{"formula": "beta-Sn3N4", "case": "uniaxial [0001] strain of +1.5%", "xc": "DFT (PBE)", "energy difference ΔE with respect to the unstrained lattice [meV/atom]": 2.347, "longitudinal stress in uniaxial tension (+) or compression (−) [GPa]": 2.993}
{"formula": "Co1 F6 K2 Mn1", "sg": "P4/mmm, No. 123", "case": "uniaxial [100] strain of +0.8%", "xc": "PET-OMat-S (machine-learned potential)", "remark": "not the ground state", "energy difference ΔE with respect to the unstrained lattice [meV/atom]": 0.267, "longitudinal stress in uniaxial tension (+) or compression (−) [GPa]": 0.726}
{"formula": "SnSi6Ge7", "sg": "R3", "case": "+1.6% biaxial strain in the (0001) plane, other dimensions held", "xc": "GFN1-xTB (tight binding)", "energy difference ΔE with respect to the unstrained lattice [meV/atom]": 6.447, "average of the two in-plane principal stresses (tension taken as positive) [GPa]": 2.622}
{"formula": "S4 Sn1 Ti1", "sg": "Imma, No. 74", "case": "uniaxial [010] strain of -1%", "xc": "DFT-LDA", "energy difference ΔE with respect to the unstrained lattice [meV/atom]": 0.389, "longitudinal stress in uniaxial tension (+) or compression (−) [GPa]": -0.630}
{"formula": "Mn2GaAl2Ge", "sg": "P4mm", "case": "+0.8% biaxial strain in the (001) plane", "xc": "MACE-MPA-0 (machine-learned potential)", "energy difference ΔE with respect to the unstrained lattice [meV/atom]": 0.893, "average of the two in-plane principal stresses (tension taken as positive) [GPa]": 1.188}
{"formula": "Fe5Ni3", "sg": "C2", "case": "-4.5% uniaxial strain along [010], other dimensions held", "xc": "PET-OMat-S (machine-learned potential)", "energy difference ΔE with respect to the unstrained lattice [meV/atom]": 18.85, "longitudinal stress in uniaxial tension (+) or compression (−) [GPa]": -11.33}
{"formula": "stannite Cu2MnSnS4", "case": "biaxial ε_∥ = -0.75%, (001) plane", "xc": "MACE-MPA-0 (machine-learned potential)", "energy difference ΔE with respect to the unstrained lattice [meV/atom]": 0.458, "average of the two in-plane principal stresses (tension taken as positive) [GPa]": -0.476}
{"formula": "Hf6CN5", "sg": "C2/m", "case": "+1.6% uniaxial strain along [100], other dimensions held", "xc": "PET-OMAD-S (machine-learned potential)", "energy difference ΔE with respect to the unstrained lattice [meV/atom]": 4.783, "longitudinal stress in uniaxial tension (+) or compression (−) [GPa]": 7.999}
{"formula": "GeSiS2Se2", "sg": "C2", "case": "-0.5% uniaxial strain along [001]", "xc": "DFT (PBEsol)", "energy difference ΔE with respect to the unstrained lattice [meV/atom]": 0.050, "longitudinal stress in uniaxial tension (+) or compression (−) [GPa]": -0.134}
{"formula": "Mo1 S1 Se3 W1", "sg": "P3m1, No. 156", "case": "uniaxial [11-20] strain of +0.8%", "xc": "MACE-MPA-0+D3(BJ) (machine-learned potential)", "energy difference ΔE with respect to the unstrained lattice [meV/atom]": 0.780, "longitudinal stress in uniaxial tension (+) or compression (−) [GPa]": 1.563}
{"formula": "TaSi5C6", "sg": "P3m1", "case": "-2.4% biaxial strain in the (11-20) plane", "xc": "r2SCAN meta-GGA", "remark": "doubtful", "energy difference ΔE with respect to the unstrained lattice [meV/atom]": 21.92}
{"formula": "Hf1 S2 Se6 Sn3", "sg": "P3m1, No. 156", "case": "biaxial ε_∥ = +1.6%, (0001) plane", "xc": "SevenNet-l3i5+D3(BJ) (machine-learned potential)", "energy difference ΔE with respect to the unstrained lattice [meV/atom]": 4.421, "average of the two in-plane principal stresses (tension taken as positive) [GPa]": 1.728}
{"formula": "Mo4 S1 Se4 Te3", "sg": "P3m1, No. 156", "case": "biaxial ε_∥ = +2%, (0001) plane", "xc": "PBE+D3(BJ)", "energy difference ΔE with respect to the unstrained lattice [meV/atom]": 9.880, "average of the two in-plane principal stresses (tension taken as positive) [GPa]": 3.625}
{"formula": "N1 Ti1", "case": "uniaxial [001] strain of -1%", "xc": "GFN1-xTB (tight binding)", "energy difference ΔE with respect to the unstrained lattice [meV/atom]": 0.604, "longitudinal stress in uniaxial tension (+) or compression (−) [GPa]": -2.698}
{"formula": "Al5 N6 Y1", "sg": "P3m1, No. 156", "case": "biaxial ε_∥ = +3%, (11-20) plane", "xc": "PET-OMat-S+D3(BJ) (machine-learned potential)", "energy difference ΔE with respect to the unstrained lattice [meV/atom]": 22.16, "average of the two in-plane principal stresses (tension taken as positive) [GPa]": 10.20}
{"formula": "Hg1 Se2 Zn1", "sg": "P3m1, No. 156", "case": "uniaxial [1-100] strain of -2.4%", "xc": "PET-OMat-S (machine-learned potential)", "energy difference ΔE with respect to the unstrained lattice [meV/atom]": 2.382, "longitudinal stress in uniaxial tension (+) or compression (−) [GPa]": -1.151}